DFT results

At the r2SCAN+rVV10 level, a trigonal Te(10-10)/cubic BaO(100) junction shows a work of separation of 0.437 J/m², a shortest distance across of 2.03 Å and an interface dipole of 1.47 eV. At the r2SCAN+rVV10 level, an orthorhombic Cu3Sn(100)/rhombohedral TeO3(0001) junction, coincidence cell 2 (remark: this method failed a lab check: work of separation) shows a work of separation of 2.80 J/m². According to r2SCAN+rVV10, a monoclinic Ca3WO6(10-1)/cubic Li3NbO4(110) junction has a work of separation of 1.22 J/m², a shortest distance across of 1.82 Å and an interface dipole of 0.918 eV. According to r2SCAN+rVV10, Pm-3m RbAu(110) on P63/mmc MoSe2(0001) has a work of separation of 0.400 J/m², a shortest distance across of 3.33 Å and an interface dipole of -0.893 eV. At the DFT-r2SCAN level, RuSi on an amorphous ZrO2 substrate (remark: a learned potential made the glass; this method failed a lab check: effective work function on HfO₂) shows an effective work function of 4.18 eV. According to r2SCAN+rVV10 with HSE06 band edges, cubic Au(110) on top of triclinic Fe3Al2Si3(001) (remark: this method failed a lab check: a barrier's change between two metals on one substrate) has an electron barrier of 0.818 eV and a hole barrier of 0.187 eV. According to r2SCAN+rVV10 with HSE06 band edges, monolayer SnS2 on Al(111) (remark: the sheet didn't stay whole; this method failed a lab check: a barrier's change between two contacts, against spectra) has an electron barrier of 0.962 eV and a hole barrier of 1.50 eV. According to r2SCAN+rVV10, a hexagonal MoSe2(0001)/orthorhombic CsO(010) junction has a work of separation of 0.386 J/m², a shortest distance across of 3.21 Å and an interface dipole of 1.81 eV.